Simulation summary

HSEsol gives ZrV₃N₄ (space group I4/mmm) a density of electronic states g(E) within roughly 0.2 eV on either side of the Fermi level of 0.605 states/eV per atom. r2SCAN meta-GGA gives In₅Sb₃Te₃ (space group Pmm2) (remark: doubtful: the gap is so narrow that the bands may be inverted) a me* of 0.06 m₀. DFT (PBEsol) gives Cu₃AlNi₂ (space group P3m1) (fixed Ru₃AlNi₂ cell) a calculated Eg of 0.0 eV. DFT (PBEsol) gives WCuPtNi (space group I-4m2) a formation energy of 0.0 eV atom⁻¹. DFT-LDA predicts that MnTeF (space group P3m1) (remark: not the ground state) has a density of electronic states g(E) within roughly 0.2 eV on either side of the Fermi level of 0.382 states/eV per atom, an average electron speed at the Fermi level of 4.953 10⁵ m/s, a spin polarisation in the vicinity of the Fermi level of 45.35 %, a highest spin magnetic moment among all atomic sites of 3.792 μ_B, a G_VRH of 12.49 GPa and a Hill Young's modulus EH of 34.67 GPa. DFT (PBEsol) gives InGaP₂ (space group Cmmm) (P = 6 GPa) a minimum optical phonon frequency ω_min at the Γ point (imaginary modes negative) of -34.38 cm^-1. r2SCAN meta-GGA gives HfRu₂Sb₂ (space group I4/mmm) a formation energy of 0.1 eV atom⁻¹. evGW0@r²SCAN predicts that BeCd₂Se₃ (space group P3m1) has a calculated Eg of 2.0 eV. DFT (PBEsol) gives BaCd₂AgZn (space group I4mm) a volume per atom of 25 Å^3/atom. AM05 predicts that ZnPt₅ (space group C2/m) has a density of electronic states g(E) within roughly 0.2 eV on either side of the Fermi level of 1.056 states/eV per atom. rVV10 predicts that NiSe6Br2 (space group P-1) has a minimum optical phonon frequency ω_min at the Γ point (imaginary modes negative) of 48.65 cm^-1. r2SCAN meta-GGA gives Nb4AsP3 (space group Pmm2) (-3% biaxial strain in the (001) plane) a volume per atom of 16 Å^3/atom. DFT (PBEsol) predicts that Al₃GaO₄ (space group P1) (uniaxially strained by +2.4% along [001]) has a minimum optical phonon frequency ω_min at the Γ point (imaginary modes negative) of 145.8 cm^-1, a relative permittivity εr (electronic contribution, averaged over directions) of 4.319 and a direction-averaged n(0) of 2.078. DFT (PBEsol) predicts that MoGaSb (space group I4mm) has a volume per atom of 17 Å^3/atom. r2SCAN meta-GGA predicts that CsCl₂ (space group I4/mmm) (uniaxially strained by -0.5% along [100]) has a strain energy of 0.036 meV/atom and a σ_uniaxial (tensile > 0) of -0.055 GPa. HSE06 hybrid DFT predicts that A15 V₃Al (uniaxially strained by +0.75% along [110]) (remark: doubtful) has a strain energy of -5.565 meV/atom and a σ_uniaxial (tensile > 0) of 0.914 GPa.